Relaxed structures from a DFT study of K on Zn's site in MgZnSe2 (P-4m2)

They can include metastable forms and reference structures, such as a clean host or a free molecule. Learned potentials proposed many of the starting structures, and made any amorphous part.

A periodic cell (KMg12Se24Zn11, charge -1), relaxed in r2SCAN+rVV10:
48
Lattice="-4.0806 -8.1612 -5.8158 4.0806 -8.1612 5.8158 -8.1612 4.0806 5.8158" pbc="T T T"
Zn -6.233 -6.156 -2.987
Se -2.105 -12.287 -1.604
Se -6.082 -4.145 -1.589
Se -6.111 -8.129 -1.491
Se -2.028 -8.525 -1.181
Se -2.038 -3.743 -1.223
Mg -0.094 -12.229 -0.091
Mg -8.097 -4.115 -0.069
Mg -4.069 -12.254 0.007
Mg -8.154 -8.143 0.016
Mg -4.121 -8.21 0.102
Mg -4.142 -3.981 0.07
Mg 0.037 -3.975 0.085
Se -0.386 -14.299 1.23
Se -7.703 -2.033 1.222
Se 0.014 -10.296 1.548
Se -8.138 -6.1 1.537
Se -4.085 -6.087 1.518
Se 0.012 -6.105 1.45
Se -4.14 -10.262 1.596
Se -3.97 -1.967 1.604
Se 0.085 -1.947 1.581
Zn -2.004 -6.084 2.841
Zn -2.043 -10.232 2.896
Zn 2.007 -10.197 2.935
Zn -6.101 -6.109 2.923
K -10.169 -2.071 2.873
Zn -6.011 -2.002 2.929
Zn -1.939 -2.007 2.944
Zn -6.162 -10.233 2.973
Zn -10.155 -6.133 2.955
Se -2.002 -8.127 4.189
Se 1.953 -8.127 4.201
Se -6.158 -12.27 4.344
Se -6.13 -8.156 4.307
Se -6.104 -4.063 4.303
Se -2.019 -4.078 4.284
Se -6.128 0.02 4.333
Mg 3.951 -8.206 5.73
Mg -4.008 -8.124 5.734
Mg -0.023 -8.166 5.803
Mg -4.058 -4.086 5.81
Mg -8.092 -4.162 5.897
Se -4.139 -6.131 7.325
Se -0.149 -6.134 7.332
Se -4.071 -2.043 7.329
Zn -2.136 -6.124 8.738
Zn -6.139 -2.043 8.671

A periodic cell (KMg12Se24Zn11, charge +1), relaxed in r2SCAN+rVV10 with forces of up to 0.14 eV/Å left:
48
Lattice="-4.0806 -8.1612 -5.8158 4.0806 -8.1612 5.8158 -8.1612 4.0806 5.8158" pbc="T T T"
Zn -6.789 -6.072 -2.44
K -3.555 -5.998 -2.285
Se -1.981 -12.276 -1.547
Se -6.038 -8.121 -1.43
Se -6.134 -4.018 -1.358
Se -1.912 -8.32 -1.341
Se -1.969 -3.72 -1.215
Mg -4.004 -12.237 -0.041
Mg -8.369 -4.008 -0.034
Mg -3.923 -8.299 0.134
Mg 0.057 -8.232 0.136
Mg -8.111 -8.12 0.097
Mg 0.026 -4.059 0.188
Mg -4.01 -3.893 0.198
Se -9.275 -2.006 1.308
Se -3.922 -6.091 1.433
Se -8.142 -6.014 1.488
Se -4.055 -10.317 1.588
Se 0.071 -10.315 1.611
Se 0.059 -6.159 1.585
Se 0.116 -1.97 1.647
Se -4.066 -1.904 1.703
Zn -6.004 -6.017 2.662
Zn -6.164 -10.257 2.855
Zn -2.009 -10.226 2.905
Zn -1.972 -6.154 2.949
Zn -1.935 -2.008 2.947
Zn -10.089 -6.1 3.016
Zn -5.668 -2.024 3.457
Se -6.059 -12.434 4.007
Se -6.064 -8.053 3.952
Se -2.039 -8.222 4.333
Se 2.09 -8.09 4.258
Se -6.101 -4.164 4.314
Se -1.986 -4.082 4.289
Se -6.116 0.078 4.391
Mg -8.006 -7.922 5.543
Mg -8.041 3.768 5.56
Mg -4.236 -8.234 5.661
Mg 0.07 -8.227 5.754
Mg -4.016 -4.19 5.813
Se -7.505 -10.228 6.442
Se 0.056 -6.172 7.241
Se -4.115 -6.265 7.264
Se -4.074 -2.094 7.258
Zn -2.042 -6.287 8.497
Zn -6.043 -2.016 8.702
Zn -6.053 -6.087 8.777

A periodic cell (KMg12Se24Zn11, charge +3), relaxed in r2SCAN+rVV10:
48
Lattice="-4.0806 -8.1612 -5.8158 4.0806 -8.1612 5.8158 -8.1612 4.0806 5.8158" pbc="T T T"
Se -3.911 -6.608 -3.776
Zn -6.241 -6.396 -2.856
Se -2.557 -7.781 -2.14
Se -6.08 -4.239 -1.727
Se -2.054 -12.071 -1.493
Se -6.331 -8.312 -1.407
Se -2.144 -3.377 -0.911
Mg -8.113 -4.239 -0.201
Mg -4.211 -8.151 -0.077
Mg 0.034 -4.152 0.119
Mg -4.352 -4.089 0.095
Se -7.447 -2.097 0.965
Se -4.092 -10.195 1.452
Se -4.122 -6.164 1.509
Se -8.208 -6.112 1.514
Se 0.066 -10.334 1.647
Se -0.014 -6.151 1.614
Se -0.083 -2.139 1.606
Se -3.981 -2.037 1.592
K -9.454 -0.987 2.723
Zn -6.132 -10.286 2.828
Zn -2.117 -10.296 2.848
Zn -10.245 -6.037 2.813
Zn -6.16 -6.241 2.87
Zn -2.115 -6.128 2.883
Zn -6.029 -2.111 2.94
Zn 2.068 -5.945 2.953
Zn 2.069 -9.909 3.067
Zn -2.042 -2.154 3.072
Se -1.906 -8.226 4.138
Se -6.201 -4.167 4.243
Se -6.257 -0.06 4.241
Se -6.152 -12.285 4.259
Se -6.062 -8.27 4.259
Se 2.099 -7.893 4.399
Se -2.093 -4.208 4.359
Mg -3.928 -8.051 5.612
Mg -8.094 -7.971 5.643
Mg 0.009 -8.196 5.814
Mg -4.152 -4.126 5.832
Mg -0.024 -4.129 5.845
Mg -4.28 -0.047 5.883
Mg -8.112 3.945 5.864
Mg -7.821 -4.149 6.133
Se -0.036 -6.184 7.342
Se -4.169 -6.192 7.375
Se -4.138 -2.088 7.354
Zn -2.078 -6.149 8.698

A periodic cell (KMg12Se24Zn11, charge +3, net moment 2 μB), relaxed in r2SCAN+rVV10:
48
Lattice="-4.0806 -8.1612 -5.8158 4.0806 -8.1612 5.8158 -8.1612 4.0806 5.8158" pbc="T T T"
Se -3.935 -6.622 -3.809
Zn -2.154 -10.106 -3.019
Zn -6.25 -6.398 -2.877
Se -2.551 -7.764 -2.17
Se -6.059 -4.25 -1.728
Se -2.07 -12.063 -1.516
Se -6.342 -8.302 -1.42
Se -2.162 -3.373 -0.919
Mg -8.07 -4.277 -0.193
Mg -4.206 -8.149 -0.099
Mg -4.371 -4.091 0.129
Mg 0.023 -4.142 0.116
Se -7.363 -2.145 1.045
Se -4.075 -10.191 1.435
Se -4.132 -6.18 1.503
Se -8.223 -6.12 1.552
Se -0.006 -6.131 1.593
Se -0.175 -2.114 1.566
Se -4.112 -2.03 1.6
Se 0.079 -10.358 1.653
K -9.549 -0.925 2.6
Zn -6.1 -10.274 2.827
Zn -2.108 -10.3 2.853
Zn -6.151 -6.261 2.882
Zn -2.104 -6.138 2.866
Zn 2.084 -9.896 3.059
Zn -6.073 -2.109 3.108
Zn -2.109 -2.149 3.072
Se -1.88 -8.218 4.107
Se -6.107 -12.278 4.263
Se -6.023 -8.286 4.296
Se -6.181 -4.206 4.296
Se -2.095 -4.204 4.337
Se -6.254 -0.021 4.286
Se 2.104 -7.888 4.392
Mg -3.849 -8.082 5.612
Mg -8.101 -7.946 5.601
Mg 0.008 -8.195 5.801
Mg -0.031 -4.126 5.833
Mg -8.092 3.958 5.827
Mg -4.117 -4.144 5.853
Mg -4.267 -0.046 5.91
Mg -7.799 -4.155 6.179
Se -0.036 -6.182 7.322
Se -4.143 -6.214 7.38
Se -4.114 -2.096 7.365
Zn -2.06 -6.137 8.697
Zn -6.093 -1.861 8.75

A periodic cell (KMg12Se24Zn11, net moment 1 μB), relaxed in r2SCAN+rVV10 with forces of up to 0.11 eV/Å left:
48
Lattice="-4.0806 -8.1612 -5.8158 4.0806 -8.1612 5.8158 -8.1612 4.0806 5.8158" pbc="T T T"
Zn -6.181 -6.15 -3.031
K -1.953 -6.07 -2.445
Se -2.064 -12.327 -1.586
Se -6.122 -4.143 -1.59
Se -6.121 -8.128 -1.528
Se -2.035 -8.729 -1.125
Se -2.068 -3.429 -1.092
Mg -8.149 -4.093 -0.068
Mg -4.181 -8.248 0.099
Mg -4.234 -3.975 0.089
Se -7.911 -2.046 1.324
Se -0.155 -14.291 1.399
Se -0.015 -6.117 1.399
Se -8.127 -6.122 1.49
Se -4.069 -6.108 1.472
Se -4.136 -10.291 1.584
Se 0.01 -10.312 1.553
Se -4.015 -1.953 1.594
Se 0.065 -1.924 1.598
Zn -2.014 -6.109 2.83
Zn -6.175 -10.234 2.944
Zn -2.054 -10.236 2.902
Zn -10.127 -6.201 2.874
Zn -6.097 -6.129 2.887
Zn -6.082 -2.017 2.877
Zn -1.974 -2.018 2.943
Se -2.024 -8.145 4.195
Se 1.989 -8.058 4.222
Se -2.015 -4.097 4.249
Se -6.17 -12.271 4.302
Se -6.123 -8.161 4.267
Se -6.102 -4.08 4.255
Se -6.155 0.012 4.285
Mg -4.039 -8.164 5.743
Mg -8.191 -8.208 5.751
Mg -0.032 -8.165 5.774
Mg 4.003 -8.142 5.768
Mg -4.056 -4.089 5.766
Mg 0.005 -4.104 5.795
Mg -4.092 0.007 5.777
Mg -8.041 -4.201 5.884
Mg -8.08 0.143 5.917
Se -4.108 -6.124 7.292
Se -0.099 -6.139 7.308
Se -4.069 -2.045 7.279
Zn -6.135 -2.027 8.592
Zn -2.103 -6.119 8.711
Zn -6.12 -6.017 8.665

A periodic cell (KMg12Se24Zn11, charge +2, net moment 1 μB), relaxed in r2SCAN+rVV10 with forces of up to 0.11 eV/Å left:
48
Lattice="-4.0806 -8.1612 -5.8158 4.0806 -8.1612 5.8158 -8.1612 4.0806 5.8158" pbc="T T T"
Zn -6.703 -6.066 -2.526
K -3.322 -5.978 -2.062
Se -1.961 -12.34 -1.548
Se -6.038 -8.107 -1.468
Se -6.128 -4.023 -1.398
Se -1.979 -8.545 -1.257
Se -2.044 -3.451 -1.086
Mg -4.015 -12.232 -0.063
Mg -8.354 -4.024 -0.052
Mg -8.139 -8.129 0.027
Mg 0.073 -8.239 0.116
Mg -4.053 -8.314 0.182
Mg 0.036 -4.037 0.196
Mg -4.163 -3.862 0.27
Se -3.929 -6.089 1.423
Se -9.2 -2.035 1.386
Se 0.028 -6.162 1.546
Se -8.138 -6.046 1.458
Se -4.064 -10.344 1.601
Se 0.055 -10.315 1.587
Se 0.095 -1.951 1.643
Se -4.092 -1.859 1.727
Zn -6.02 -6.056 2.67
Zn -6.185 -10.269 2.84
Zn -2.011 -10.209 2.899
Zn -10.082 -6.196 2.924
Zn -1.982 -6.152 2.95
Zn -1.954 -2.014 2.954
Zn -5.729 -2.018 3.442
Se -6.08 -12.408 4.027
Se -6.053 -8.09 3.963
Se -2.041 -8.216 4.318
Se 2.102 -8.084 4.265
Se -6.132 -4.169 4.275
Se -1.995 -4.083 4.271
Se -6.174 0.089 4.362
Mg -7.98 -7.976 5.562
Mg -8.022 3.849 5.608
Mg -4.218 -8.263 5.674
Mg 0.054 -8.206 5.752
Mg -4.04 -4.19 5.771
Se -7.467 -10.215 6.653
Se -4.114 -6.259 7.24
Se 0.038 -6.151 7.234
Se -4.076 -2.095 7.213
Zn -2.054 -6.248 8.502
Zn -6.048 -2.038 8.625
Zn -6.059 -6.042 8.669

A periodic cell (KMg12Se24Zn11, charge -1), relaxed in r2SCAN+rVV10:
48
Lattice="-4.0806 -8.1612 -5.8158 4.0806 -8.1612 5.8158 -8.1612 4.0806 5.8158" pbc="T T T"
Zn -6.237 -6.182 -2.982
Se -2.109 -12.214 -1.618
Se -6.08 -4.161 -1.607
Se -6.108 -8.139 -1.484
Se -2.016 -8.293 -1.341
Se -2.061 -3.635 -1.176
Mg -0.094 -12.258 -0.111
Mg -8.099 -4.135 -0.071
Mg -8.152 -8.155 0.018
Mg -4.069 -8.184 0.05
Mg -4.168 -3.98 0.09
Mg 0.024 -3.978 0.09
Se -0.424 -14.325 1.207
Se -7.685 -2.066 1.232
Se -0.003 -10.293 1.504
Se -8.131 -6.114 1.54
Se -4.087 -6.095 1.526
Se 0.008 -6.103 1.453
Se -4.116 -10.245 1.552
Se -3.979 -1.963 1.636
Se 0.089 -1.948 1.589
K -10.19 -1.779 2.748
Zn -2.006 -6.087 2.841
Zn -2.043 -10.252 2.881
Zn -6.13 -10.23 2.945
Zn 1.976 -10.152 2.913
Zn -6.1 -6.12 2.929
Zn -1.935 -2.01 2.948
Zn -10.148 -6.043 2.961
Zn -6.017 -2.016 2.958
Se -1.985 -8.144 4.168
Se 1.953 -8.083 4.171
Se -6.15 -12.268 4.321
Se -6.112 -8.176 4.308
Se -6.094 -4.081 4.315
Se -2.022 -4.088 4.284
Se -6.138 0.017 4.341
Mg -3.978 -8.158 5.728
Mg 3.954 -8.23 5.712
Mg -0.01 -8.182 5.798
Mg -4.053 -4.105 5.827
Mg 0.011 -4.112 5.819
Mg -8.129 -4.14 5.857
Se -4.149 -6.165 7.329
Se -0.158 -6.148 7.333
Se -4.064 -2.049 7.337
Zn -2.142 -6.134 8.737
Zn -6.142 -1.984 8.668

A periodic cell (KMg12Se24Zn11, net moment 1 μB), relaxed in r2SCAN+rVV10:
48
Lattice="-4.0806 -8.1612 -5.8158 4.0806 -8.1612 5.8158 -8.1612 4.0806 5.8158" pbc="T T T"
Zn -6.275 -6.113 -2.942
K -2.402 -6.355 -2.771
Se -2.088 -12.298 -1.613
Se -6.076 -8.112 -1.504
Se -6.074 -4.115 -1.533
Se -2.016 -3.77 -1.274
Se -2.012 -8.748 -1.063
Mg -4.055 -12.249 0.01
Mg -8.135 -8.131 0.003
Mg -8.095 -4.037 -0.005
Mg -4.101 -3.981 0.083
Mg -4.155 -8.226 0.165
Se -0.558 -14.252 1.111
Se -8.109 -6.091 1.524
Se -4.058 -6.087 1.526
Se -0.004 -6.092 1.473
Se -7.985 -2.025 1.453
Se -4.117 -10.284 1.625
Se 0.014 -10.287 1.567
Se -4.008 -1.96 1.6
Se 0.056 -1.936 1.575
Zn -2.03 -10.219 2.935
Zn -10.139 -6.173 2.865
Zn -6.084 -6.099 2.93
Zn -2.01 -6.104 2.894
Zn -6.071 -1.989 2.908
Zn -6.166 -10.226 2.974
Zn -1.977 -2.009 2.95
Se 1.968 -8.14 4.192
Se -6.085 -8.149 4.293
Se -2.014 -8.143 4.253
Se -6.085 -4.053 4.293
Se -2.001 -4.069 4.286
Se -6.108 0.028 4.333
Se -6.122 -12.25 4.35
Mg 3.981 -8.213 5.698
Mg -8.198 -8.073 5.685
Mg -4.021 -8.172 5.815
Mg 0.003 -8.15 5.812
Mg -4.042 -4.072 5.801
Mg -8.022 -4.135 5.921
Mg -8.105 0.101 5.887
Se -4.109 -6.108 7.32
Se -0.155 -6.121 7.34
Se -4.055 -2.028 7.318
Zn -6.122 -2.065 8.644
Zn -6.119 -6.127 8.711
Zn -2.135 -6.112 8.764

A periodic cell (KMg24Se48Zn23, charge -1), relaxed in r2SCAN+rVV10:
96
Lattice="0 8.1612 11.6317 8.1612 -12.2419 0 8.1612 12.2419 0" pbc="T T T"
Mg 8.163 0.011 0.004
Mg 12.229 0.011 0.001
Se 7.781 -10.183 1.24
Se 4.473 2.056 1.224
Se 8.164 -6.096 1.522
Se 4.065 -2.064 1.525
Se 8.15 -2.026 1.525
Se 12.233 -2.025 1.529
Se 8.247 2.048 1.51
Se 12.158 2.051 1.504
Se 4.061 6.149 1.516
Se 8.152 6.097 1.492
Se 12.242 6.104 1.493
Se 8.168 10.177 1.53
Zn 6.116 -6.124 2.889
Zn 10.194 -5.976 2.929
Zn 6.106 -2.033 2.907
Zn 10.192 -1.96 2.901
K 2.049 2.031 2.933
Zn 6.204 2.046 2.869
Zn 10.204 2.032 2.921
Zn 14.194 2.046 2.866
Zn 10.196 6.037 2.864
Zn 6.111 6.12 2.882
Zn 10.198 10.064 2.939
Zn 6.123 10.21 2.904
Se 6.113 -4.08 4.281
Se 10.187 -3.941 4.302
Se 6.117 0.009 4.284
Se 10.193 0.027 4.324
Se 14.269 0.011 4.281
Se 6.12 4.083 4.271
Se 10.199 4.05 4.289
Se 14.277 4.083 4.268
Se 10.192 8.009 4.277
Se 6.108 8.157 4.281
Se 2.037 4.508 4.529
Se 10.192 11.804 4.564
Mg 8.129 -8.069 5.838
Mg 8.148 -4.076 5.813
Mg 8.141 -0.007 5.825
Mg 12.244 -0.006 5.824
Mg 8.155 4.071 5.791
Mg 12.241 4.074 5.792
Mg 4.106 4.173 5.844
Mg 4.067 8.168 5.814
Mg 8.157 8.151 5.797
Mg 12.226 8.151 5.798
Mg 4.108 -0.073 5.867
Mg 8.117 12.173 5.865
Se 8.157 2.047 7.33
Se 12.237 2.047 7.325
Se 4.06 2.062 7.279
Se 8.172 6.101 7.314
Se 12.213 6.102 7.315
Se 8.18 14.306 7.273
Se 8.132 -6.07 7.388
Se 8.158 -2.043 7.352
Se 4.11 6.177 7.394
Se 8.108 10.14 7.387
Se 12.268 10.139 7.389
Se 4.065 10.201 7.357
Zn 10.191 -2.043 8.743
Zn 10.197 2.042 8.713
Zn 6.085 2.063 8.671
Zn 2.039 6.139 8.724
Zn 6.166 6.109 8.717
Zn 10.194 6.12 8.714
Zn 14.234 6.113 8.699
Zn 10.186 10.181 8.701
Zn 6.153 14.314 8.66
Zn 10.199 14.291 8.687
Zn 6.131 -2.068 8.754
Zn 6.088 10.174 8.76
Se 6.069 0.041 10.03
Se 6.15 12.292 10.019
Se 10.185 0.015 10.106
Se 2.038 4.079 10.091
Se 6.123 4.072 10.096
Se 10.197 4.084 10.103
Se 14.278 4.076 10.087
Se 6.158 8.11 10.084
Se 10.195 8.148 10.103
Se 14.233 8.115 10.082
Se 2.027 8.161 10.13
Se 10.19 12.245 10.061
Mg 8.086 0.059 11.565
Mg 4.081 4.075 11.617
Mg 8.157 4.095 11.63
Mg 12.245 4.1 11.624
Mg 4.123 8.115 11.591
Mg 16.259 8.119 11.597
Mg 8.146 12.224 11.592
Mg 12.228 12.231 11.592
Mg 4.127 12.301 11.558
Mg 8.156 16.315 11.616

A periodic cell (KMg24Se48Zn23, charge +1), relaxed in r2SCAN+rVV10:
96
Lattice="0 8.1612 11.6317 8.1612 -12.2419 0 8.1612 12.2419 0" pbc="T T T"
Mg 4.049 -4.058 0.001
Mg 8.175 -4.082 0.028
Mg 12.218 -4.124 0.017
Mg 8.116 -0.053 0.027
Mg 12.213 -0.059 0.049
Mg 3.88 0.003 0.023
Mg 8.164 8.155 0.004
Se 8.831 -10.186 0.694
Se 2.983 2.066 1.355
Se 8.19 -6.133 1.544
Se 8.117 2.035 1.501
Se 12.101 2.053 1.491
Se 4.037 6.08 1.54
Se 8.161 6.113 1.522
Se 12.203 6.132 1.525
Se 8.189 10.191 1.545
Se 8.167 -2.054 1.562
Se 12.22 -2.078 1.555
Se 4.044 -2.033 1.552
Zn 6.099 -6.092 2.831
Zn 6.106 6.154 2.845
Zn 6.105 -2.09 2.875
Zn 10.104 2.055 2.947
Zn 10.179 6.069 2.928
Zn 6.118 10.157 2.864
Zn 10.207 -6.05 3.002
Zn 10.197 -1.998 2.953
Zn 10.21 10.094 2.999
Zn 6.558 2.02 3.293
Zn 13.553 2.031 3.337
K 0.458 2.016 3.6
Se 6.091 -4.104 4.285
Se 10.189 -3.99 4.331
Se 6.083 -0.056 4.324
Se 10.193 0.036 4.328
Se 6.08 4.114 4.283
Se 10.175 4.064 4.332
Se 14.296 4.106 4.296
Se 10.177 8.045 4.333
Se 6.125 8.149 4.281
Se 6.136 12.207 4.318
Se 2.016 4.36 4.527
Se 10.197 11.932 4.514
Mg 8.132 -4.084 5.814
Mg 8.116 4.164 5.849
Mg 12.238 4.184 5.837
Mg 4.084 8.115 5.813
Mg 8.137 8.133 5.846
Mg 12.22 8.173 5.835
Mg 4.056 -0.058 5.913
Mg 8.149 -0.007 5.863
Mg 12.232 -0.038 5.867
Mg 4.066 4.046 5.86
Mg 16.314 4.202 5.995
Mg 8.187 12.042 6.005
Se 8.115 -2.05 7.347
Se 8.105 2.088 7.301
Se 12.304 2.095 7.251
Se 4.182 6.089 7.337
Se 4.103 10.158 7.33
Se 8.133 14.243 7.324
Se 8.066 -6.03 7.449
Se 4.069 2.012 7.375
Se 8.119 6.144 7.423
Se 12.21 6.159 7.397
Se 12.251 10.15 7.426
Se 8.091 10.063 7.502
Zn 10.228 2.184 8.548
Zn 2.09 5.999 8.586
Zn 10.187 -2.058 8.653
Zn 6.099 2.063 8.74
Zn 10.174 14.235 8.727
Zn 6.101 14.266 8.745
Zn 6.125 -2.062 8.767
Zn 6.095 6.144 8.84
Zn 10.168 6.141 8.766
Zn 14.205 6.129 8.814
Zn 6.042 10.164 8.828
Zn 10.199 10.152 8.77
Se 10.257 0.127 9.815
Se 2.108 8.042 9.873
Se 6.107 0.004 10.116
Se 2.023 4.045 10.08
Se 10.197 4.085 10.1
Se 14.264 4.058 10.14
Se 10.16 12.209 10.123
Se 6.12 4.07 10.164
Se 10.176 8.146 10.181
Se 14.255 8.177 10.195
Se 6.027 12.229 10.165
Se 6.018 8.169 10.256
Mg 8.284 0.258 11.357
Mg 0.126 7.915 11.395
Mg 3.886 12.244 11.583
Mg 8.103 12.268 11.617
Mg 12.22 12.295 11.61

A periodic cell (KMg12Se24Zn11, charge -1), relaxed in r2SCAN+rVV10:
48
Lattice="-4.0806 -8.1612 -5.8158 4.0806 -8.1612 5.8158 -8.1612 4.0806 5.8158" pbc="T T T"
Zn -6.174 -6.185 -3
Zn -2.004 -10.224 -2.806
Se -6.103 -4.169 -1.609
Se -2.09 -12.303 -1.548
Se -6.137 -8.14 -1.476
Se -2.062 -8.507 -1.168
Se -2.069 -3.711 -1.199
Mg -8.127 -4.138 -0.09
Mg -0.07 -12.28 -0.022
Mg -8.189 -8.14 0.014
Mg 0.034 -8.252 0.103
Mg -4.15 -8.198 0.113
Mg -4.184 -3.977 0.07
Mg 0.009 -3.967 0.099
Se -7.629 -2.044 1.139
Se -0.207 -14.327 1.37
Se -4.112 -6.077 1.53
Se 0.007 -6.101 1.461
Se -4.156 -10.26 1.605
Se 0.015 -10.3 1.576
Se -8.178 -6.1 1.55
Se -3.973 -1.969 1.626
Se 0.086 -1.963 1.619
Zn -2.02 -6.072 2.829
Zn -2.057 -10.241 2.907
Zn -6.134 -6.108 2.92
Zn 2.013 -6.115 2.872
Zn -6.022 -2.001 2.926
Zn -6.179 -10.234 2.965
Zn 2.014 -10.176 2.954
K -9.927 -2.037 2.965
Zn -1.944 -2.013 2.964
Se -2.006 -8.114 4.164
Se 1.972 -8.107 4.234
Se -6.179 -12.283 4.318
Se -6.152 -8.157 4.298
Se -6.145 -4.061 4.301
Se -2.041 -4.085 4.294
Se -6.166 0.018 4.325
Mg -4.021 -8.118 5.708
Mg -0.043 -8.183 5.798
Mg 3.973 -8.198 5.781
Mg -4.091 -4.086 5.809
Mg -0.014 -4.094 5.835
Se -4.139 -6.138 7.325
Se -0.108 -6.148 7.329
Se -4.094 -2.04 7.33
Zn -2.112 -6.135 8.715

A periodic cell (KMg12Se24Zn11, charge +1), relaxed in HSE06 with forces of up to 0.23 eV/Å left:
48
Lattice="-4.0806 -8.1612 -5.8158 4.0806 -8.1612 5.8158 -8.1612 4.0806 5.8158" pbc="T T T"
Zn -6.799 -6.073 -2.434
K -3.544 -6.015 -2.255
Se -1.979 -12.279 -1.542
Se -6.038 -8.127 -1.418
Se -1.918 -8.31 -1.335
Se -6.13 -4.021 -1.346
Se -1.966 -3.737 -1.221
Mg -4.005 -12.228 -0.045
Mg -8.368 -4.003 -0.034
Mg -3.923 -8.304 0.143
Mg 0.052 -8.229 0.133
Mg -8.116 -8.12 0.101
Mg 0.024 -4.056 0.186
Mg -4 -3.893 0.194
Se -9.266 -2.006 1.301
Se -3.932 -6.092 1.426
Se -8.147 -6.009 1.476
Se -4.054 -10.32 1.594
Se 0.073 -10.309 1.599
Se 0.056 -6.157 1.575
Se 0.115 -1.967 1.634
Se -4.071 -1.904 1.69
Zn -6.013 -6.016 2.668
Zn -6.165 -10.258 2.856
Zn -2.001 -10.224 2.909
Zn -1.978 -6.151 2.946
Zn -1.938 -2.009 2.94
Zn -10.092 -6.095 3.016
Zn -5.68 -2.025 3.45
Se -6.056 -12.426 4.021
Se -6.063 -8.06 3.958
Se -2.045 -8.215 4.341
Se 2.094 -8.102 4.267
Se -6.107 -4.167 4.326
Se -1.99 -4.08 4.295
Se -6.119 0.084 4.399
Mg -7.999 -7.92 5.539
Mg -8.033 3.777 5.559
Mg -4.24 -8.235 5.658
Mg 0.07 -8.228 5.749
Mg -4.02 -4.188 5.812
Se -7.447 -10.226 6.434
Se -4.116 -6.267 7.247
Se 0.048 -6.169 7.232
Se -4.075 -2.094 7.251
Zn -2.052 -6.28 8.501
Zn -6.046 -2.026 8.703
Zn -6.052 -6.096 8.774

A periodic cell (KMg12Se24Zn11, charge -1), relaxed in HSE06:
48
Lattice="-4.0806 -8.1612 -5.8158 4.0806 -8.1612 5.8158 -8.1612 4.0806 5.8158" pbc="T T T"
Zn -6.222 -6.159 -2.983
Se -2.104 -12.284 -1.602
Se -6.079 -4.145 -1.586
Se -6.107 -8.132 -1.484
Se -2.029 -8.5 -1.197
Se -2.035 -3.765 -1.235
Mg -0.089 -12.235 -0.085
Mg -8.098 -4.111 -0.067
Mg -8.153 -8.142 0.015
Mg -4.113 -8.206 0.099
Mg -4.135 -3.986 0.066
Mg 0.034 -3.981 0.082
Se -0.369 -14.3 1.243
Se -7.726 -2.034 1.234
Se 0.015 -10.296 1.546
Se -8.139 -6.1 1.533
Se -4.087 -6.088 1.518
Se 0.01 -6.106 1.452
Se -4.14 -10.261 1.593
Se -3.978 -1.966 1.602
Se 0.08 -1.95 1.58
Zn -2.007 -6.082 2.843
Zn -2.043 -10.233 2.897
Zn 2.009 -10.209 2.934
Zn -6.103 -6.107 2.923
K -10.171 -2.068 2.867
Zn -6.023 -2.002 2.928
Zn -1.945 -2.007 2.945
Zn -6.16 -10.231 2.97
Zn -10.156 -6.125 2.955
Se -2.004 -8.126 4.189
Se 1.956 -8.134 4.202
Se -6.157 -12.266 4.342
Se -6.131 -8.155 4.307
Se -6.105 -4.063 4.307
Se -2.021 -4.078 4.287
Se -6.127 0.021 4.335
Mg 3.956 -8.202 5.735
Mg -4.011 -8.129 5.736
Mg -0.025 -8.164 5.801
Mg -4.058 -4.085 5.811
Mg 0.009 -4.094 5.823
Mg -8.099 -4.158 5.894
Se -4.134 -6.132 7.321
Se -0.142 -6.134 7.331
Se -4.071 -2.042 7.327
Zn -2.131 -6.122 8.738
Zn -6.14 -2.045 8.673

A periodic cell (KMg12Se24Zn11, net moment 1 μB), relaxed in HSE06 with forces of up to 0.12 eV/Å left:
48
Lattice="-4.0806 -8.1612 -5.8158 4.0806 -8.1612 5.8158 -8.1612 4.0806 5.8158" pbc="T T T"
K -2.381 -6.144 -3.123
Zn -6.345 -6.15 -2.905
Se -2.105 -12.299 -1.562
Se -6.034 -4.134 -1.571
Se -6.064 -8.134 -1.503
Se -1.978 -3.837 -1.277
Se -1.982 -8.428 -1.249
Mg -4.102 -12.226 0.014
Mg -8.108 -8.147 0.021
Mg -8.039 -4.101 -0.013
Mg -4.058 -8.202 0.093
Mg -4.058 -4.006 0.069
Se -0.74 -14.285 0.944
Se -7.859 -2.044 1.361
Se -8.102 -6.12 1.546
Se -4.061 -6.099 1.521
Se 0.023 -6.111 1.496
Se 0.042 -10.265 1.58
Se -4.116 -10.246 1.588
Se -4.003 -1.983 1.59
Se 0.102 -1.976 1.608
Zn -2.04 -10.224 2.902
Zn -6.065 -6.097 2.932
Zn -2.008 -6.093 2.874
Zn -6.05 -2.017 2.941
Zn -1.97 -2.017 2.928
Zn -6.134 -10.22 2.972
Zn 2.059 -10.218 2.963
Zn -10.103 -6.111 2.971
Se -2.007 -8.145 4.22
Se 1.961 -8.113 4.243
Se -6.068 -8.156 4.319
Se -6.077 -4.069 4.323
Se -2.025 -4.068 4.287
Se -6.083 -12.255 4.356
Se -6.081 0.012 4.353
Mg -8.189 -7.99 5.654
Mg -3.983 -8.151 5.804
Mg -0.04 -8.183 5.817
Mg -4.046 -4.08 5.828
Mg -8.071 -4.129 5.894
Mg -8.086 0.066 5.902
Se -4.104 -6.117 7.345
Se -0.16 -6.124 7.312
Se -4.039 -2.038 7.342
Zn -6.109 -2.042 8.658
Zn -2.124 -6.134 8.779
Mg -4.141 -4.266 11.481
